Simulation summary

Q: What does r²SCAN give for hexagonal Ba4SrInAl5 [#187]?
A: The lattice constant a is 6.081 Å and the lattice constant c is 11.07 Å.

Task: estimate the HSE06 result for Hf(Cu) in beta-CuCNS [#186] (on 1 of 8 sublattice sites).
Answer: lattice constant a 3.901 Å, lattice constant c 11.13 Å, mean distance from the doped site to its nearest neighbour 2.073 Å and change in volume per atom 2.159 %

Q: What does r²SCAN give for ilmenite CdSnO3 [#148]?
A: The lattice constant a is 5.490 Å and the lattice constant c is 15.06 Å.
Experimentally, it has a = 5.454, c = 14.968 Å (ilmenite).

Task: estimate the r²SCAN result for tetragonal AgCd2InSe4 [#121].
Answer: lattice constant a 6.151 Å and lattice constant c 12.04 Å

Task: estimate the r²SCAN result for Sb(Bi) in monoclinic Ti4MoBi [#12] (on 1 of 6 sublattice sites).
Answer: lattice constant a 10.20 Å, lattice constant b 3.460 Å, lattice constant c 6.333 Å, mean distance from the doped site to its 14 nearest neighbours 3.053 Å and change in volume per atom -0.564 %

Task: estimate the r²SCAN result for Pt(Mg) in B3 MgSe (on 1 of 27 sublattice sites).
Answer: lattice constant a 5.941 Å, mean distance from the doped site to its 4 nearest neighbours 2.537 Å and change in volume per atom -0.301 %

Q: What does HSE06 give for orthorhombic Hf2SnGeO8 [#47]?
A: The lattice constant a is 3.128 Å, the lattice constant b is 6.627 Å and the lattice constant c is 6.748 Å.

Q: What does r²SCAN give for Cu(Ni) (site 2 of 3) in monoclinic PtNi3Ge4 [#6] (doped with 8.33% copper)?
A: The lattice constant a is 5.378 Å, the lattice constant b is 3.559 Å, the lattice constant c is 5.944 Å, the mean distance from the doped site to its 10 nearest neighbours is 2.599 Å and the change in volume per atom is 0.761 %.

Q: What does r²SCAN give for Zr(La) in hexagonal LaF3 [#176] (on 1 of 12 sublattice sites)?
A: The lattice constant a is 6.245 Å, the lattice constant c is 3.828 Å, the mean distance from the doped site to its 9 nearest neighbours is 2.315 Å and the change in volume per atom is -2.007 %.

Q: What does GGA-PBEsol give for rhombohedral B7N5P2 [#160]?
A: The lattice constant a is 2.717 Å and the lattice constant c is 48.15 Å.

Q: What does r²SCAN give for Ge(Sb) (site 5 of 6) in monoclinic InGaSb2 [#6] (on 1 of 12 sublattice sites)?
A: The lattice constant a is 7.710 Å, the lattice constant b is 4.448 Å, the lattice constant c is 10.97 Å, the mean distance from the doped site to its 4 nearest neighbours is 2.570 Å and the change in volume per atom is -2.065 %.

Task: estimate the r²SCAN result for rhombohedral RbK2Ag3Sb2 [#166].
Answer: lattice constant a 6.210 Å and lattice constant c 22.96 Å

Task: estimate the r²SCAN result for Cd substituting for Hg in Cu2HgSiSeTe3 [Cm] (1 in 4).
Answer: lattice constant a 8.551 Å, lattice constant b 8.581 Å, lattice constant c 7.160 Å, mean distance from the doped site to its 4 nearest neighbours 2.802 Å and change in volume per atom -0.066 %

Q: What does r²SCAN give for O(N) (next to 3 Mo and 3 W) in hexagonal TaW2MoN4 [#187] (on 1 of 16 sublattice sites)?
A: The lattice constant a is 2.874 Å, the lattice constant c is 11.58 Å, the mean distance from the doped site to its 6 nearest neighbours is 2.332 Å and the change in volume per atom is 1.273 %.

Task: estimate the r²SCAN result for a vanadium-for-Hg substitution in β-HgS (on 1 of 27 sublattice sites).
Answer: lattice constant a 5.920 Å, mean distance from the doped site to its 4 nearest neighbours 2.335 Å and change in volume per atom -0.490 %

Task: estimate the GGA-PBEsol result for trigonal Hf3Mn8Al [#156].
Answer: lattice constant a 4.777 Å and lattice constant c 7.925 Å